crystal; space group; system; method; result
Sc2AgCu; Cmcm; -; DFT-LDA; electronic density of states near the Fermi level (within about 0.4 eV) 0.928 states/eV per atom
intermetallic ScAuCd; P4/mmm; -; DFT-LDA; electronic density of states near the Fermi level (within about 0.4 eV) 0.575 states/eV per atom
MnNiN; P2/m; 1 + 1 superlattice; MGGAC; "electronic density of states near the Fermi level (within about 0.4 eV) 0.536 states/eV per atom; spin polarization around the Fermi energy 7.78 %; maximum local spin moment 2.745 μB"
intermetallic TaNi₂Pd; Pmmn; -; DFT (PBEsol); electronic density of states near the Fermi level (within about 0.4 eV) 0.599 states/eV per atom
intermetallic Zr₂Ti₂Mn₃Rh; P4mm; 2:2 superlattice; WC; "electronic density of states near the Fermi level (within about 0.4 eV) 1.052 states/eV per atom; spin polarization around the Fermi energy -33.77 %"
intermetallic Ag₅Pd₅Sn₂; Pmmm; 1:1 superlattice; LAK; electronic density of states near the Fermi level (within about 0.4 eV) 0.323 states/eV per atom
RuIrNi₄Al₂C; P4mm; 1:1 superlattice; TPSS; electronic density of states near the Fermi level (within about 0.4 eV) 0.656 states/eV per atom
intermetallic YCoBi₂; P4/nmm; -; DFT (PBEsol); "electronic density of states near the Fermi level (within about 0.4 eV) 0.620 states/eV per atom; spin polarization around the Fermi energy -9.86 %; maximum local spin moment 0.904 μB"
ordered Zn₀.₅Cd₀.₅SbP; Pm; 1:1 superlattice; HSE06 hybrid DFT; electronic density of states near the Fermi level (within about 0.4 eV) 0.304 states/eV per atom
2H-NbS₂; -; -; HISS; electronic density of states near the Fermi level (within about 0.4 eV) 0.600 states/eV per atom
ordered Ti₂Al₀.₅Ga₀.₅O; P-6m2; 1:1 superlattice; DFT-LDA; electronic density of states near the Fermi level (within about 0.4 eV) 0.625 states/eV per atom
Ti3Te; Cmcm; -; r2SCAN meta-GGA; electronic density of states near the Fermi level (within about 0.4 eV) 0.891 states/eV per atom